crystal, case, functional, remark, result
the reaction CH3C(CH3)NCHC* → CH3C(CH2)NCHC* + H* on Si-terminated NiSi2(111), -, rev-vdW-DF2, this method missed its lab check, "forward barrier Ea,fwd, referenced to the adsorbed reactant 0.57 eV"
"loss of one H atom from adsorbed (CH3)3CNH2 to the surface, forming (CH3)3CNH* and H*, on Si-terminated Mo3Si(110)", -, optB88-vdW//rev-vdW-DF2, the same calculation in rev-vdW-DF2 missed its lab check, "forward barrier Ea,fwd, referenced to the adsorbed reactant 1.35 eV; energy of the activated complex relative to the reactant in the gas phase 0.03 eV"
AlH3Cl(ads) → AlH2Cl(ads) + H(ads) on Al-terminated θ-phase CuAl2(001), -, rev-vdW-DF2, this method missed its lab check, "forward barrier Ea,fwd, referenced to the adsorbed reactant 0.56 eV"
dissociation of adsorbed Al(CH3O)Cl into adsorbed AlCl and CH3O on the Al-terminated Al3Ta(110) surface, -, r²SCAN+rVV10//rev-vdW-DF2, the same calculation in rev-vdW-DF2 missed its lab check; the saddle has no imaginary mode on a rigid slab; the top lies below the separated reactants or products, "forward barrier Ea,fwd, referenced to the adsorbed reactant 0.83 eV"
"loss of one H atom from adsorbed CH2CHCHC to the Ir(111) surface, leaving CHCHCHC* and H*", -, r²SCAN+rVV10//rev-vdW-DF2, the same calculation in rev-vdW-DF2 missed its lab check, "forward barrier Ea,fwd, referenced to the adsorbed reactant 0.43 eV"
reaction SiCH3* → CH3* + Si* on Si-terminated CoSi2(111) precovered with 16.1 Si per nm², A = 1.12 nm², optB88-vdW//rev-vdW-DF2, the same calculation in rev-vdW-DF2 missed its lab check on clean surfaces' barriers, "forward barrier Ea,fwd, referenced to the adsorbed reactant 1.86 eV; ETS − E(separately adsorbed products) 2.15 eV; ΔETS relative to the clean surface (gas-phase reference for both) 1.08 eV"
the reaction CH2N* → CH2* + N* on N/Ti-terminated TiN(100), -, rev-vdW-DF2, this method missed its lab check; a much lower path may exist, "forward barrier Ea,fwd, referenced to the adsorbed reactant 2.72 eV"
reaction Ru(dmbd)* → Ru(CH3C(CH)C(CH2)CH3)* + H* on Ru(10-15), "dmbd: 2,3-dimethylbutadiene", rev-vdW-DF2, this method missed its lab check, "forward barrier Ea,fwd, referenced to the adsorbed reactant 0.67 eV"
carbon-depositing step CH2C* → CH2* + C* on aluminum-terminated RuAl(100), -, rev-vdW-DF2, this method missed its lab check, "forward barrier Ea,fwd, referenced to the adsorbed reactant 1.67 eV"
decomposition of adsorbed SiI3OC(CH3)(CHC(CH3)(O)) to adsorbed SiI2OC(CH3)(CHC(CH3)(O)) and an adsorbed iodine atom on the silicon-terminated (011) surface of IrSi (indexed with b < a < c), -, RPBE//rev-vdW-DF2, "a lower, chelated state may have been missed; the barrier may be too low, as DFT didn't follow the whole path", "forward barrier Ea,fwd, referenced to the adsorbed reactant 0.35 eV"
*Al(CH3CH(CH2)CH3)3F → *Al(CH3CH(CH2)CH3)3 + *F on γ-TiAl(110) (Al-terminated), -, RPBE//rev-vdW-DF2, "only an estimate, as no saddle converged", "forward barrier Ea,fwd, referenced to the adsorbed reactant 1.06 eV"
HF* dissociation into F* and H* on C-covered Mo(110) (11.6 C atoms nm⁻²), A = 1.12 nm², r²SCAN+rVV10//rev-vdW-DF2, the same calculation in rev-vdW-DF2 missed its lab check on clean surfaces' barriers; the surface itself rearranges; the layer rearranges into a lower form than its reference; an adsorbed state may be short-lived; the layer has a lower arrangement that the search missed; counts from the reactant's rearranged layer; the search may have missed a lower arrangement of the layer; may include a further rebuilding of the surface, "forward barrier Ea,fwd, referenced to the adsorbed reactant 0.47 eV"
"loss of one H atom from adsorbed NH2NH to the Rh(211) surface, leaving NHNH* and H*", -, rev-vdW-DF2, this method missed its lab check, "forward barrier Ea,fwd, referenced to the adsorbed reactant 0.96 eV"
the reaction CH3NCH* → CH3NC* + H* on Si/Ti-terminated C54-TiSi2(131) (axes a < b < c), -, RPBE//rev-vdW-DF2, -, "forward barrier Ea,fwd, referenced to the adsorbed reactant 0.71 eV"
"loss of one H atom from adsorbed CH3NH2 to the surface, forming CH2NH2* and H*, on Al-terminated Al3Ti(110)", -, optB88-vdW//rev-vdW-DF2, the same calculation in rev-vdW-DF2 missed its lab check, "forward barrier Ea,fwd, referenced to the adsorbed reactant 1.73 eV; energy of the activated complex relative to the reactant in the gas phase 0.66 eV"
the reaction Ta(NH3)I5* → Ta(NH2)I5* + H* on N-terminated ε-TaN(10-11), -, optB88-vdW//rev-vdW-DF2, the same calculation in rev-vdW-DF2 missed its lab check; further bonds break past the saddle, "forward barrier Ea,fwd, referenced to the adsorbed reactant 0.29 eV"
the reaction CH3C(CH2)NC(CH3)NC(CH2)CH2* → CH3C(CH)NC(CH3)NC(CH2)CH2* + H* on Cu(111), -, r²SCAN+rVV10//rev-vdW-DF2, the same calculation in rev-vdW-DF2 missed its lab check, "forward barrier Ea,fwd, referenced to the adsorbed reactant 1.09 eV"
reaction Ru(CH3C(O)CC(CH3)O)(acac)(CO)2* → Ru(acac)(CO)2* + CH3C(O)CC(CH3)O* on Ru/Si-terminated CsCl-type RuSi(110), acac: acetylacetonate, optB88-vdW//rev-vdW-DF2, the same calculation in rev-vdW-DF2 missed its lab check, "forward barrier Ea,fwd, referenced to the adsorbed reactant 0.08 eV"
reaction cyclo[CH2CH2CH2CH2CH2CH]* → cyclo[CH2CH2CH2CH2CHCH]* + H* on Mo/N-terminated β-Mo2N(001), -, RPBE//rev-vdW-DF2, -, "forward barrier Ea,fwd, referenced to the adsorbed reactant 0.53 eV"
"*CHOH → *HCO + *H on t-MoSi2(112) (tetragonal phase, Si-terminated)", -, r²SCAN+rVV10//rev-vdW-DF2, the same calculation in rev-vdW-DF2 missed its lab check; the surface itself rearranges, "forward barrier Ea,fwd, referenced to the adsorbed reactant 0.93 eV"
reaction star-C4* → CCC* + C* on Si-terminated PtSi(011) (axes b < a < c), star-C4: three bare carbon atoms around a fourth, RPBE//rev-vdW-DF2, the surface itself rearranges, "forward barrier Ea,fwd, referenced to the adsorbed reactant 0.67 eV"
"*SiHI3 → *SiI3 + *H on t-WSi2(112) (tetragonal phase, Si-terminated)", -, optB88-vdW//rev-vdW-DF2, the same calculation in rev-vdW-DF2 missed its lab check; a pose with a barely broken bond is lower; further bonds break past the saddle, "forward barrier Ea,fwd, referenced to the adsorbed reactant 0.27 eV"
carbon-depositing step CHC* → CH* + C* on mixed aluminum/nickel-terminated NiAl(110), -, RPBE//rev-vdW-DF2, the saddle has no imaginary mode on a rigid slab, "forward barrier Ea,fwd, referenced to the adsorbed reactant 1.51 eV"
CH3OH(ads) → CH2OH(ads) + H(ads) on Ni-terminated δ-Ni2Si(100) (axes b < a < c), -, RPBE//rev-vdW-DF2, -, "forward barrier Ea,fwd, referenced to the adsorbed reactant 1.11 eV; energy of the activated complex relative to the reactant in the gas phase 0.77 eV"